Ti3Nb2Mo (P21/m), (101) surface; r2SCAN meta-GGA; electron work function 3.43 eV
tetragonal Ag2CuSbTe4 (101) (I-42m, no. 121); r2SCAN+rVV10; E_surf 0.33 J/m²